LaO3 [Cmcm], (001) surface, 4.2 Å film
functional: HSE06
electron affinity χ: 3.49 eV

cesium sodium chromium fluoride Cs2NaCrF6 [Fm-3m], (110) facet, thickness t = 12.2 Å
functional: r2SCAN
electron affinity χ: 2.23 eV

Y2CBr2 [R-3m], two-dimensional crystal, thickness of 3 layers
functional: rVV10
electron affinity χ: 4.89 eV

chromium oxide Cr2O3 [Immm], (010) facet, thickness t = 7.7 Å
functional: TPSS
remark: not the ground state
electron affinity χ: 3.62 eV
observed: Cr2O3 (R-3c): electron affinity = 3.93 eV

IrCs2Cl4Br2(100) surface [I4/mmm], thickness t = 3.7 Å
functional: HSE06
remark: doubtful: the cells may be in different spin or electronic states, so their differences needn't come from the stated change
electron affinity χ: 5.50 eV

rubidium lutetium oxide RbLuO2 [P6_3/mmc], (11-20) facet, thickness t = 5.1 Å
functional: vdW-DF-C09
electron affinity χ: 0.97 eV

Pb5S3Se2(110) surface [C2/m], thickness t = 8.0 Å
functional: HSEsol+SOC
electron affinity χ: 3.89 eV

Cu2SiS3(100) surface [Cmc2_1], thickness t = 5.4 Å
functional: PBEsol
electron affinity χ: 3.83 eV

vanadium tin platinum sulfide VSn2PtS8 [Cm], two-dimensional crystal, thickness of 2 layers
functional: r2SCAN+D3(BJ)
electron affinity χ: 6.21 eV

Tl5Cl3Br2(010) surface [C2/m], thickness t = 4.4 Å
functional: LDA
electron affinity χ: 2.33 eV

BaVS3 [Cmc21], (110) surface, 17.2 Å film
functional: HSE06
remark: doubtful
electron affinity χ: 3.96 eV

Zr3Se4Te2, S at the Te position in a sheet, 10% S doping
functional: TASK
electron affinity χ: 4.68 eV

Cs2In2As2S, (110) film, about 12 Å thick (on the ordered crystal's own axes), with Tl for the outermost Cs
functional: SCAN+rVV10
electron affinity χ: 3.44 eV

Gd2Si2O7 [P21/c], (010) surface, 16.5 Å film
functional: HISS
electron affinity χ: 1.60 eV

Al2InP2Sb(11-20) surface [P3m1], thickness t = 4.1 Å
functional: r2SCAN
electron affinity χ: 3.61 eV

InTaO3 [C2/m], (100) surface, 9.5 Å film
functional: LDA
electron affinity χ: 4.56 eV

LaYO4 [Cm], (010) surface, 7.9 Å film
functional: HSE06
electron affinity χ: 0.88 eV

C3NH5Br, sheet
functional: HSEsol
electron affinity χ: 2.57 eV

ZnGaNO [Pmc21], (010) surface, 5.6 Å film
functional: HSE06
electron affinity χ: 3.74 eV

lithium hafnium chloride Li2HfCl6 [R-3], two-dimensional crystal, thickness of 2 layers
functional: r2SCAN+D3(BJ)-ATM
electron affinity χ: 3.77 eV

Ba3Si2As4(001) surface [C2/c], thickness t = 9.7 Å
functional: PBEsol
electron affinity χ: 3.14 eV

CdPb2O2Cl2 [C2/m], two-dimensional crystal, 1-layer
functional: optB88-vdW
electron affinity χ: 2.86 eV

potassium sodium copper telluride KNaCu2Te2 [P-3m1], (11-20) facet, thickness t = 11.0 Å
functional: HSE06
electron affinity χ: 2.56 eV

zinc indium sulfide ZnIn2S4 [R3m], two-dimensional crystal, 1-layer
functional: HSE12
remark: doubtful
electron affinity χ: 3.79 eV